[HSE06] pseudobrookite MgTi₂O₅, (023) surface, O-terminated, with O and O beneath, from the bulk band edges: EA = 3.7 eV
[r2SCAN+rVV10] ordered Hg₀.₂₅Cd₀.₇₅Te (space group I4̄2m), (001) surface, terminated by a half-occupied layer of Cd, with 2 Te beneath, from the bulk band edges: EA = 4.4 eV
[HSE06] Ag₃InAl₂Se₆ (space group I4̄), (105) surface, AlSe-terminated, with Se beneath, from the bulk band edges: EA = 4.5 eV
[HSE06] TaBO4 (space group I41/amd), (101) surface, ending in BO over O, from the bulk band edges: EA = 2.9 eV
[HSE06] Gd₄Al₄O₁₁ (space group Pm), (001) surface, terminated by 2 O, with Gd and Al₂O beneath, from the bulk band edges: EA = 1.6 eV
[r2SCAN] Ca₂BN₂H (space group Pnma), (001) surface, Ca-terminated, with N beneath, from the bulk band edges: EA = 1.7 eV
[HSE06] delafossite AgInO₂, (011̄5) surface, terminated by a half-occupied layer of Ag, with O beneath, from the bulk band edges: EA = 4.1 eV
[HSE06] CHKN₂ (space group P2₁2₁2₁), (011) surface, H-terminated, with NH beneath, from the bulk band edges: EA = 0.3 eV